Simulation summary

Pt at the symmetric [1-100] tilt grain boundary with (11-21) boundary plane in hcp Ru, substituting for Ru 3.2 Å from the boundary plane, one solute atom per 0.84 nm² by r2SCAN (remark: this method missed its lab check) => segregation energy relative to a substitutional site in bulk Ru (negative = favorable segregation) 0.02 eV